Simulation summary

Task: estimate the r2SCAN on r2SCAN+rVV10 geometries result for a surface N atom (bonded to 2 Si, and to Si of the adsorbate; 0.2 Å below the adsorbate-free surface's top heavy atom; one of 2 alike) beside reacted trisilylamine (split into H6NSi3 (on N and Si) and 3 × H (on Si)) on clean β-Si₃N₄(0001) surface (coverage 0.67 per nm²) (remark: the surface is metastable, as it has a lower form; other products may be lower).
Answer: ground-state q_Bader(N) -2.27 e, Bader charge of N with the core hole (hole charge included) -1.72 e and highest minus lowest initial-state N 1s core-level shift (CLS) among like atoms 0.09 eV